Computed values

Calculations on the gas-phase reaction e + SiF2I2 → SiF2I + I⁺ + 2e with CCSD(T)//ωB97X-D3(BJ) (remark: not checked against measurements) yield a thermochemical threshold energy at 0 K of 13.40 eV.

Calculations on the aqueous-phase reaction between HF2⁻ and SiH(OH)2–OSiH3 (hydrogen silsesquioxane cluster model) that breaks the Si–O bond (3 additional explicit H₂O, etchant at 1 mol L⁻¹, associative reaction path) with ωB97M-V/SMD//B3LYP-D4 (remark: this method missed its lab check) yield an electronic energy of the reactant complex relative to the separated reactants of -49.6 kJ/mol, an electronic energy of the first transition state relative to the separated reactants (Si-F forms) of -30.3 kJ/mol, an electronic energy of the intermediate relative to the separated reactants (adduct) of -43.4 kJ/mol, an electronic energy of the second transition state relative to the separated reactants (Si-O breaks and H transfer) of -35.6 kJ/mol and an electronic energy of the product complex relative to the separated reactants of -56.0 kJ/mol.

With r²SCAN on r²SCAN+rVV10 geometries, we obtain for reacted (benzene)(1,3-cyclohexadiene)ruthenium (turned into C12H15Ru (with H from the slab, on Si)) on Si0.5Ge0.5(100)-(2×1), with one H on each dimer atom (coverage 0.82 per nm²) (remark: one random arrangement of the alloy; other products may be lower) a shift of the vacuum level by the adsorbate (relative to the adsorbate-free surface) of -0.92 eV.

With optB88-vdW//rev-vdW-DF2, we obtain for CHCHCHCHC(ads) → CHCHCHC(ads) + CH(ads) on mixed-terminated (N/Ti) TiN(100) (remark: not checked against measurements) a reaction energy (each species adsorbed separately) of 0.91 eV.

With r²SCAN+rVV10, we obtain for H2O adsorbed on amorphous Si3N4 with 4.3 F and 4.3 NH per nm² (coverage 0.86 per nm², intact) (remark: one small patch, and a learned potential made the glass; the surface is metastable, as it has a lower form; at best metastable, as a reacted form is lower in r2SCAN+rVV10) a net Bader charge on the adsorbate of 0.00 e and a vacuum level shift on adsorption of 0.15 eV.

Calculations on tetragonal (P42/nmc) ZrO2 with uncompensated O vacancies on 3.12% of the O sites (lattice-matched to the (001) plane of the polar phase at -2% biaxial strain, in its own lowest-energy orientation, Zr32O62 supercell) with r²SCAN+rVV10 yield an effective coordination number of Zr of 6.7, a mean bond length of Zr of 2.149 Å, an effective coordination number of O of 3.4 and a mean bond length of O of 2.149 Å.

With optB88-vdW//rev-vdW-DF2, we obtain for the elementary step AlH2(N(CH3)2)* → AlH(N(CH3)2)* + H* over the Al/Co-terminated CoAl(110) slab (remark: this method puts whole depositions too far uphill) a reaction energy (each species adsorbed separately) of -0.15 eV.

Calculations on gaseous Ru(OH) (name: hydroxoruthenium) with CCSD(T)//ωB97X-D3(BJ) (remark: not checked against measurements) yield a vertical ionization energy of 7.67 eV and an adiabatic ionization energy of 7.59 eV.

Calculations on lutetium and tantalum co-doped o-Hf0.5Zr0.5O2 (Pbcn), dopant contents 12.5% Lu and 12.5% Ta of cation sites (fully relaxed, single Hf12Zr12Lu4Ta4O64 SQS) with HSE06 on r²SCAN+rVV10 geometries (remark: not checked against measurements) yield a computed band gap (counting any defect levels) of 5.77 eV.

With r²SCAN+rVV10, we obtain for RuCp2 adsorbed on fluorinated β-Ga2O3(010), with 2.9 terminal F and 8.7 bridging F per nm² (molecularly adsorbed at 0.73 per nm²) (remark: the surface is metastable, as it has a lower form; a bond of the surface opens) a shortest bond from adsorbate Ru to surface Ga of 2.63 Å, a largest change in Ru-C bond length on adsorption of 0.059 Å and a largest change in C-C bond length on adsorption of -0.012 Å.

With ωB97M-V//PBE0-D3(BJ), we obtain for gaseous NiCl2(NH3) an energy of the broken-symmetry singlet relative to the triplet of 46.6 kJ/mol.

With DD-RSH-CAM, we obtain for phosphorus on the sulfur site in 2H-tungsten disulfide (remark: this method missed its lab check) a highest stable charge of 0.00 e and a lowest stable charge of -1 e.

With RPBE//rev-vdW-DF2, we obtain for the reaction Co(CH2CHCH2)(CO)3* → Co(CO)3* + CH2CHCH2* on Co/Si-terminated CoSi(100) an activation barrier from the adsorbed reactant of 1.10 eV and an energy of the transition state relative to the gas-phase reactant of 0.93 eV.

With GGA-PBEsol, we obtain for the band of the antisymmetric deformation of SiH3 bonded to Ge (2 modes per cell) at the reacting site after the step SiH4(g) → SiH3* + H* (at the two atoms of one dimer (bare Ge and bare Ge)) on Si(001)-2×1 with all other surface sites capped by H (slab model with a cell area of 2.4 nm²) (remark: not checked against measurements; the product may have lower forms; rough, from few k-points) an infrared intensity (per cell, summed over both in-plane directions) of 130 km/mol.

Calculations on the aqueous half-reaction [MoO2F2(OH)]⁻ + H⁺ + e⁻ ⇌ [MoOF2(OH)2]⁻ with r²SCAN-D4/SMD//B3LYP-D4 with no outer waters (remark: the same calculation in ωB97M-V/SMD missed its lab check; the method's mean absolute error on like measurements is 0.26 V) yield a standard reduction potential vs SHE of -0.15 V.

Calculations on interstitial H in 3C-SiC (space group F-43m) (3C polytype, charge 0, spin 1/2, about Cs symmetry, nucleus: C with 1 H at 1.08 Å and 3 Si at 1.87 Å, 2.74 Å from the atom with the most spin) with r²SCAN on HSE06 geometries (remark: this charge is never the stable one; the cell is far too small for this state; in a test radical the isotropic part was over 25% off the all-electron value) yield an isotropic ¹³C hyperfine coupling a of 41.6 MHz and an axial ¹³C hyperfine coupling b (A∥ = a + 2b) of 1.39 MHz.